Calculated properties

Compound & Symmetry & System & Method & Remark & Result \\
\hline
In$_{4}$AuIrSr$_{2}$ & No. 38 & neutral In-site vacancy (V$_\text{In}$) (12-fold site), 32-site supercell & PBEsol & - & density of electronic states g(E) within roughly 0.4 eV on either side of the Fermi level 0.505 states/eV per atom \\
V$_{2}$Ti$_{2}$C$_{3}$N & No. 166 & neutral interstitial N (N$_\text{i}$), 32-site supercell & PBEsol & - & density of electronic states g(E) within roughly 0.4 eV on either side of the Fermi level 0.385 states/eV per atom \\
Ga$_{2}$InZr$_{2}$ & No. 127 & - & r2SCAN+SOC & - & density of electronic states g(E) within roughly 0.4 eV on either side of the Fermi level 0.441 states/eV per atom \\
Ru$_{5}$Sc$_{6}$Ge & No. 71 & - & r2SCAN+D3(BJ)-ATM+SOC & - & density of electronic states g(E) within roughly 0.4 eV on either side of the Fermi level 0.413 states/eV per atom \\
CoNbP & No. 157 & - & HSE06 & - & density of electronic states g(E) within roughly 0.4 eV on either side of the Fermi level 0.474 states/eV per atom \\
CoIrLaP$_{2}$ & No. 119 & - & HSE06 & - & density of electronic states g(E) within roughly 0.4 eV on either side of the Fermi level 0.327 states/eV per atom; polycrystalline shear modulus in the Voigt-Reuss-Hill approximation 46.29 GPa; Young's modulus (Voigt–Reuss–Hill average) 125.0 GPa; elastic stiffness constant C$_{11}$ 266.2 GPa; elastic stiffness constant C$_{12}$ 128.4 GPa; elastic stiffness constant C$_{13}$ 87.64 GPa \\
La$_{5}$P$_{4}$S & No. 12 & As replacing P (As$_\text{P}$) (site 1 of 2), 1-in-12 replacement & LDA & - & density of electronic states g(E) within roughly 0.4 eV on either side of the Fermi level 0.218 states/eV per atom \\
PtPd$_{8}$CuFe & No. 8 & - & r2SCAN & - & density of electronic states g(E) within roughly 0.4 eV on either side of the Fermi level 0.937 states/eV per atom; spin polarization around the Fermi energy -23.80 %; largest on-site spin moment 3.534 μ_B; E$_{mix}$ (ref. Fe$_{2}$Pd$_{8}$Pt and Cu$_{2}$Pd$_{8}$Pt, both C2/m) -7.613 meV per atom \\
SnZr$_{5}$Ge$_{2}$ & No. 69 & Sb replacing Ge (Sb$_\text{Ge}$), 1-in-8 replacement & LDA & - & density of electronic states g(E) within roughly 0.4 eV on either side of the Fermi level 0.966 states/eV per atom \\
In$_{2}$Ba$_{6}$O & No. 14 & - & r2SCAN & - & density of electronic states g(E) within roughly 0.4 eV on either side of the Fermi level 0.936 states/eV per atom \\
Sn$_{4}$ZnRh$_{2}$ & No. 166 & - & r2SCAN & - & density of electronic states g(E) within roughly 0.4 eV on either side of the Fermi level 0.409 states/eV per atom \\
Ge$_{5}$Si$_{2}$C & No. 8 & - & r2SCAN+SOC & - & density of electronic states g(E) within roughly 0.4 eV on either side of the Fermi level 0.053 states/eV per atom \\
AlPtSr$_{2}$ & No. 160 & neutral Al-site vacancy (V$_\text{Al}$), 28-site supercell & PBEsol & - & density of electronic states g(E) within roughly 0.4 eV on either side of the Fermi level 0.770 states/eV per atom \\
Pd$_{5}$RuNb$_{2}$ & No. 55 & - & HSE06 & - & density of electronic states g(E) within roughly 0.4 eV on either side of the Fermi level 0.415 states/eV per atom \\
PdPtFe$_{2}$Si$_{2}$ & No. 99 & - & PBEsol & - & density of electronic states g(E) within roughly 0.4 eV on either side of the Fermi level 0.666 states/eV per atom; spin polarization around the Fermi energy -64.47 %; largest on-site spin moment 1.779 μ_B \\
AlZr$_{5}$Sb$_{3}$ & No. 193 & Hg replacing Al (Hg$_\text{Al}$), 1-in-4 replacement & PBEsol & - & density of electronic states g(E) within roughly 0.4 eV on either side of the Fermi level 0.499 states/eV per atom \\
Sr2Pd3AlSi4 & P-4m2 & - & PBEsol & - & density of electronic states g(E) within roughly 0.4 eV on either side of the Fermi level 0.369 states/eV per atom \\
TaTi$_{3}$C$_{2}$ & No. 166 & - & r2SCAN & - & density of electronic states g(E) within roughly 0.4 eV on either side of the Fermi level 0.657 states/eV per atom \\
Ga$_{6}$N$_{5}$As & No. 8 & neutral interstitial O atom (O$_\text{i}$), 24-site supercell & PBEsol & - & density of electronic states g(E) within roughly 0.4 eV on either side of the Fermi level 0.036 states/eV per atom \\
Sn$_{3}$Mg$_{4}$Ca & No. 123 & Cd replacing Mg (Cd$_\text{Mg}$), 6.25% Cd doping & LDA & - & density of electronic states g(E) within roughly 0.4 eV on either side of the Fermi level 0.253 states/eV per atom \\
Ga$_{3}$CuBa$_{2}$Ge$_{4}$ & No. 115 & - & HSE06 & - & density of electronic states g(E) within roughly 0.4 eV on either side of the Fermi level 0.252 states/eV per atom \\
Ru$_{5}$Co$_{3}$Zr$_{6}$Mg$_{2}$ & No. 6 & - & r2SCAN & - & density of electronic states g(E) within roughly 0.4 eV on either side of the Fermi level 0.334 states/eV per atom; E$_{mix}$ (ref. MgZr$_{3}$Ru$_{4}$ and MgZr$_{3}$Co$_{4}$, both R-3m) 21.21 meV per atom \\
WPt6Zn & P4/mmm & neutral He interstitial, 32-atom cell & vdW-DF3-opt2 & - & density of electronic states g(E) within roughly 0.4 eV on either side of the Fermi level 0.553 states/eV per atom \\
Ru5AuGa6 & Immm & neutral Ru vacancy (site 1 of 3), 24-atom cell & HSE06 & - & density of electronic states g(E) within roughly 0.4 eV on either side of the Fermi level 0.274 states/eV per atom \\
Al$_{6}$Mn & No. 63 & - & PBEsol & - & density of electronic states g(E) within roughly 0.4 eV on either side of the Fermi level 0.345 states/eV per atom \\
Al$_{3}$Ga$_{4}$ZnSr$_{2}$ & No. 115 & - & HSE06 & - & density of electronic states g(E) within roughly 0.4 eV on either side of the Fermi level 0.201 states/eV per atom \\
Mo$_{3}$Nb$_{2}$ & No. 166 & neutral interstitial B atom (B$_\text{i}$), 35-site supercell & r2SCAN+rVV10+SOC & - & density of electronic states g(E) within roughly 0.4 eV on either side of the Fermi level 0.532 states/eV per atom \\
Pt$_{2}$TiS$_{2}$Se$_{4}$ & No. 164 & neutral antisite Ti on the Pt sublattice (Ti$_\text{Pt}$), 36-site supercell & LDA & doubtful: the average over energy may be far from the value at the Fermi level itself, and can even change the other way & density of electronic states g(E) within roughly 0.4 eV on either side of the Fermi level 0.431 states/eV per atom \\
AlCuY & No. 189 & - & HSE06 & - & density of electronic states g(E) within roughly 0.4 eV on either side of the Fermi level 0.391 states/eV per atom \\
Al$_{3}$PdZr$_{3}$Ge$_{2}$ & No. 157 & Si replacing Ge (Si$_\text{Ge}$), 1-in-6 replacement & r2SCAN & - & density of electronic states g(E) within roughly 0.4 eV on either side of the Fermi level 0.605 states/eV per atom \\
AgPd$_{9}$Zr$_{2}$ & No. 123 & - & GAM & - & density of electronic states g(E) within roughly 0.4 eV on either side of the Fermi level 0.534 states/eV per atom \\
Rh$_{6}$Ca$_{2}$B & No. 225 & - & r2SCAN & - & density of electronic states g(E) within roughly 0.4 eV on either side of the Fermi level 0.739 states/eV per atom \\